Simulation summary

Crystal, Space group, Case, Method, Sn isomer shift δ (vs. CaSnO₃ or SnO₂) [mm/s], Quadrupolar splitting for Sn [mm/s], Electric field gradient Vzz at Sn [×10²¹ V/m²], EFG asymmetry parameter η at the Sn site
Pd₆SnBi, P4/mmm, 119Sn Mössbauer parameters, r²SCAN, 1.69, 0.16, -1.92, 0.00